First-principles data

## Ga2InP2As in No. 119
optB88-vdW results
heat of formation: -0.31 eV/atom